Simulation summary

## (101)-oriented SrCu4Ga4 surface (space group I4/m), 7.9 Å film
DFT (PBEsol) results
surface energy per unit area: 1.11 J/m2